Calculated properties

HSE run on Mg3ZnO4 (P-6m2), +1.5% biaxial strain in the (0001) plane, other dimensions held finished: theoretical electronic band gap = 3.86 eV
r²SCAN run on CsLiGa2S4 (I-4) finished: lowest zone-centre optic mode frequency (negative when imaginary) = -53.64 1/cm, average high-frequency dielectric constant = 4.526, polarization-averaged long-wavelength refractive index = 2.127, refractive index difference ne − no = -0.051